Computed values

When La4Ce2CoSn2 (#38) is calculated with DFT-PBEsol, the volume per atom is 28 A^3/atom.
When Sn_Bi in Y2BiO2 (#139) (substituted fraction x = 1/5) is calculated with DFT (LDA), the density of states N(E) averaged over approximately EF ± 0.4 eV is 0.158 states/eV per atom.
We ran optPBE-vdW on the RbZnP (11-20) surface (#194) (film thickness 6.1 Å) and found that its computed direct gap Eg,dir is 0.936 eV.
We ran DFT-r2SCAN on TaCr3S8 (#166) and found that its density of states N(E) averaged over approximately EF ± 0.4 eV is 0.466 states/eV per atom, its spin polarisation of the electronic states near the Fermi level is 72.69 % and its maximum local spin moment is 2.664 Bohr magnetons.
We ran DFT-HSE06 on a neutral Ga vacancy in Ti3GaN2 (P63/mmc) (48-atom cell, from the pure elements) (remark: doubtful: it includes the strain energy of another functional's geometry) and found that its E_form is 3.0 eV.
We ran DFT-HSE06 on Zn_In in Sc4InC2S (#187) (substituted fraction x = 1/4) and found that its energy of substitution is 1.1 eV.
When the (100) surface of Nb5V (C2/m) (19.4 Å film) is calculated with r2SCAN+SOC, the density of states N(E) averaged over approximately EF ± 0.2 eV is 1.292 states/eV per atom.
We ran MS-PBEl on the Nb6Mo5Ru (001) surface (#71) (film thickness 20.3 Å) and found that its electron work function is 4.4 eV.
When the ZrTa4C5 (001) surface (#139) (film thickness 11.2 Å) is calculated with DFT-r2SCAN, the electron work function is 3.5 eV. In experiments on Ta0.8Zr0.2C (alloy), the work function is 4.01 eV (polycrystal, 1800 K, effective work function for A = 120 A/cm2/K2, vacuum hot-pressed, thermionic emission).
We ran r2SCAN+rVV10 on the La4Cu2O (100) surface (#139) (film thickness 7.4 Å) and found that its density of states N(E) averaged over approximately EF ± 0.2 eV is 1.110 states/eV per atom.
When BaCu2InS4 (I-42m) is calculated with DFT-r2SCAN, the lattice constant a is 6.540 angstrom and the cell parameter along the c axis is 8.337 angstrom.
When Ti_Mg in magnesium metasilicate post-perovskite (#63) (substituted fraction x = 1/10) is calculated with DFT-r2SCAN, the computed largest energy gap near the Fermi level is 4.011 eV and the computed electronic gap between occupied and empty levels is 1.276 eV. In the lab, undoped MgSiO3 (enstatite, Pbca) shows a band gap of 8.8 eV (300 K, normal-incidence specular reflectance).